{"compound": "lone Rh adatom at a B-type step edge on the Rh(111) surface", "method": "transition-state theory on RPBE with PBEsol's prefactor", "remark": "the same calculation in r2SCAN+rVV10 missed its lab check on barriers", "ledge-diffusion hop rate per path along the step bottom at 25 °C [s⁻¹]": 860, "ledge-diffusion hop rate per path along the step bottom at 100 °C [s⁻¹]": 63000, "ledge-diffusion hop rate per path along the step bottom at 250 °C [s⁻¹]": 8.3e+06, "ledge-diffusion hop rate per path along the step bottom at 400 °C [s⁻¹]": 1.2e+08}
{"compound": "one adsorbed Ir atom at a B-type step (triangular microfacet) of Ir(111) with an alternating Ir–Mn step edge", "method": "transition-state theory on r²SCAN+rVV10 with PBEsol's prefactor", "remark": "this method missed its lab check on barriers; the adatom is metastable, as it's lower once it enters or rearranges the surface; the added element's arrangement is assumed; the prefactor is assumed, and may be tenfold off", "ledge-diffusion hop rate per path along the step bottom at 25 °C [s⁻¹]": 0.20, "ledge-diffusion hop rate per path along the step bottom at 100 °C [s⁻¹]": 86, "ledge-diffusion hop rate per path along the step bottom at 250 °C [s⁻¹]": 86000, "ledge-diffusion hop rate per path along the step bottom at 400 °C [s⁻¹]": 3.9e+06}
{"compound": "single Cu adatom at a B step (with a triangular microfacet) of fcc Co(111)", "method": "transition-state theory on r²SCAN+rVV10 with RPBE's prefactor", "remark": "this method missed its lab check on barriers", "ledge-diffusion hop rate per path along the step bottom at 25 °C [s⁻¹]": 7.1e+07, "ledge-diffusion hop rate per path along the step bottom at 100 °C [s⁻¹]": 5.4e+08, "ledge-diffusion hop rate per path along the step bottom at 250 °C [s⁻¹]": 5.5e+09, "ledge-diffusion hop rate per path along the step bottom at 400 °C [s⁻¹]": 2e+10}
{"compound": "stepped W(110) surface with a single Rh adatom at a close-packed step", "method": "transition-state theory on RPBE with r²SCAN+rVV10's prefactor", "remark": "the same calculation in r2SCAN+rVV10 missed its lab check on barriers", "ledge-diffusion hop rate per path along the step bottom at 25 °C [s⁻¹]": 22000, "ledge-diffusion hop rate per path along the step bottom at 100 °C [s⁻¹]": 940000, "ledge-diffusion hop rate per path along the step bottom at 250 °C [s⁻¹]": 6.9e+07, "ledge-diffusion hop rate per path along the step bottom at 400 °C [s⁻¹]": 7.6e+08}
{"compound": "single Ru adatom at a B step of stepped Ru(0001) (triangular microfacet, every third step-edge site being Al)", "method": "transition-state theory on RPBE with PBEsol's prefactor", "remark": "the same calculation in r2SCAN+rVV10 missed its lab check on barriers; functionals disagree on its spin; the added element's arrangement is assumed", "ledge-diffusion hop rate per path along the step bottom at 25 °C [s⁻¹]": 69, "ledge-diffusion hop rate per path along the step bottom at 100 °C [s⁻¹]": 8200, "ledge-diffusion hop rate per path along the step bottom at 250 °C [s⁻¹]": 1.9e+06, "ledge-diffusion hop rate per path along the step bottom at 400 °C [s⁻¹]": 3.9e+07}
{"compound": "a single Cu adatom at an A step (with a square microfacet) of Cu(111)", "method": "transition-state theory on RPBE with r²SCAN+rVV10's prefactor", "remark": "the same calculation in r2SCAN+rVV10 missed its lab check on barriers", "ledge-diffusion hop rate per path along the step bottom at 25 °C [s⁻¹]": 4.7e+07, "ledge-diffusion hop rate per path along the step bottom at 100 °C [s⁻¹]": 4.6e+08, "ledge-diffusion hop rate per path along the step bottom at 250 °C [s⁻¹]": 6.1e+09, "ledge-diffusion hop rate per path along the step bottom at 400 °C [s⁻¹]": 2.6e+10}
{"compound": "stepped Mo(110) surface with a single Sb adatom at a close-packed step", "method": "transition-state theory on RPBE with r²SCAN+rVV10's prefactor", "remark": "the same calculation in r2SCAN+rVV10 missed its lab check on barriers", "ledge-diffusion hop rate per path along the step bottom at 25 °C [s⁻¹]": 50000, "ledge-diffusion hop rate per path along the step bottom at 100 °C [s⁻¹]": 1.7e+06, "ledge-diffusion hop rate per path along the step bottom at 250 °C [s⁻¹]": 8.9e+07, "ledge-diffusion hop rate per path along the step bottom at 400 °C [s⁻¹]": 8.1e+08}
{"compound": "single gold adatom at an A-type step, with its square microfacet, on Ni(111)", "method": "transition-state theory on RPBE", "remark": "the same calculation in r2SCAN+rVV10 missed its lab check on barriers", "ledge-diffusion hop rate per path along the step bottom at 25 °C [s⁻¹]": 8.7e+07, "ledge-diffusion hop rate per path along the step bottom at 100 °C [s⁻¹]": 6.4e+08, "ledge-diffusion hop rate per path along the step bottom at 250 °C [s⁻¹]": 6.3e+09, "ledge-diffusion hop rate per path along the step bottom at 400 °C [s⁻¹]": 2.2e+10}